DFT results

YMn2Si2 [I4/mmm], Mo substituting for Mn, 1 in 10 by HSE06 hybrid DFT → density of electronic states g(E) within roughly 0.4 eV on either side of the Fermi level 0.300 states/eV per atom, spin polarization near the Fermi level -2.14 %, net spin magnetisation per cell 34.82 Bohr magnetons, highest spin moment of any atom 4.075 Bohr magnetons
NiCuGa4 [Fmmm], Zn substituting for Ni, 1 in 4 by GAM → density of electronic states g(E) within roughly 0.4 eV on either side of the Fermi level 0.385 states/eV per atom
gamma-Nb4N3, Ce substituting for Nb (4-fold site), 5% Ce by r2SCAN+SOC → density of electronic states g(E) within roughly 0.4 eV on either side of the Fermi level 0.447 states/eV per atom
NiAu4Ag [P4/mmm] by DFT (PBEsol) → density of electronic states g(E) within roughly 0.4 eV on either side of the Fermi level 0.680 states/eV per atom